Calculated properties

With r2SCAN meta-GGA, we obtain for the 14 non-hydroxyl O atoms (those within 4 Å of the defect) at interstitial H (charge -1; as a hydroxyl; nearest metals Ga at 2.3 Å, Ga at 2.5 Å, Ga at 2.6 Å, Zn at 2.7 Å and Ga at 2.9 Å) in Ga-Zn-O in the amorphous phase (Ga:Zn at. ratio 5:1) (remark: not checked against measurements; a learned potential made the glass; metals trap two of the electrons; without the cell's charged background, about 0.2 eV higher per unit of positive charge) an average initial-state O 1s core-level binding energy shift relative to the same atoms in the defect-free structure of -0.10 eV.